Calculated properties

[r²SCAN+rVV10] barium chloride (BaCl₂) (No. 189): gap slope with pressure = -26.3 meV/GPa, calculated gap slope with log volume = 1.04 eV, calculated least direct gap slope with log volume = 1.04 eV, hydrostatic bulk modulus = 39.5 GPa; vs lab value: BaCl2 (Pnma): bulk modulus 47.2 GPa
[r²SCAN+rVV10] CsCeCdSe₃ (No. 63): gap slope with pressure = -12.5 meV/GPa, calculated gap slope with log volume = 0.29 eV, calculated least direct gap slope with log volume = 0.28 eV, log moment slope with log volume = 0.05, hydrostatic bulk modulus = 23.1 GPa